Computed values

Compound; Symmetry; Method; Energy relative to the I-4m2 structure [meV/atom]
monoclinic ZrSnO4; C2/c; PET-OMAD-S (machine-learned potential); -36.75